Simulation summary

| Compound | Symmetry | System | Functional | Remark | Result |
|---|---|---|---|---|---|
| SrPdSi | P213 | - | HSE06 | - | D(E) averaged from about 0.4 eV below to about 0.4 eV above E$_{F}$ 0.225 states/eV per atom |
| RbCdInCl$_{6}$ | P312 | (11-20)-oriented surface, 13.3-Å-thick slab | LDA | doubtful: it includes the strain energy of another functional's geometry | surface formation energy 0.24 J m⁻² |
| Zn$_{3}$Mo$_{2}$O$_{9}$ | P2$_{1}$/m | vanadium atom occupying a zinc lattice site (site 2 of 3), 1 out of 6 | r²SCAN | - | net spin magnetisation per cell 3 μB |
| Sc$_{5}$GeSe$_{5}$ | C2/m | - | PBEsol | - | bulk elastic modulus 73 GPa |